Calculated properties

With DFT-PBE, we obtain for VCoNiSi6 [I4mm] (biaxially strained by +1% in the (001) plane) a strain perpendicular to the (001) plane of -1.005 %. With DFT-PBE, we obtain for CeAgCuGe2 [I-4m2] (biaxially strained by +1% in the (001) plane) a strain perpendicular to the (001) plane of -0.964 %. Calculations on Fe2NiB [I-4] (biaxially strained by +0.5% in the (001) plane) with DFT-PBEsol yield a strain perpendicular to the (001) plane of -0.336 %. With DFT-PBEsol, we obtain for SiGe [Iba2] (+3.6% biaxial strain in the (001) plane) a strain perpendicular to the (001) plane of -1.929 %. With rev-vdW-DF2, we obtain for CdGeS2 [I4/mcm] (biaxially strained by +2.4% in the (001) plane) a strain perpendicular to the (001) plane of -0.216 %. With DFT-PBEsol, we obtain for CdFe2O4 (cadmium iron oxide) [I4_1/amd] (biaxially strained by +1% in the (001) plane) a strain perpendicular to the (001) plane of -1.373 %. With DFT-PBEsol, we obtain for Ca6SnGeO2 [P4/mmm] (biaxially strained by -1.2% in the (001) plane) a strain perpendicular to the (001) plane of 0.653 %. Calculations on NbOCl3 [P42/mnm] (-2.4% biaxial strain in the (001) plane) with r2SCAN+D3(BJ) yield a strain perpendicular to the (001) plane of 0.189 %. Calculations on Pb2TiNbO6 [P4/mmm] (-2.25% biaxial strain in the (001) plane) with DFT-PBE yield a strain perpendicular to the (001) plane of 1.821 %. With DFT-PBEsol, we obtain for RhCuAl2 [P4/mmm] (biaxially strained by +1% in the (001) plane) a strain perpendicular to the (001) plane of -1.329 %. Calculations on MnS (manganese monosulfide) [I-4m2] (biaxially strained by +2% in the (001) plane) with DFT-PBE yield a strain perpendicular to the (001) plane of -2.619 %. With DFT-PBEsol, we obtain for In2GaAs3 [I-4m2] (biaxially strained by +2.4% in the (001) plane) a strain perpendicular to the (001) plane of -2.631 %.